Computed values

r²SCAN gives the point defect Rh(Zn) in MgZnO2 in Pmc21 (an ordered alloy) (remark: the spin is unsure) a local magnetic moment on the Rh atom in charge state 0, within its PAW sphere of 2.26 Bohr magnetons.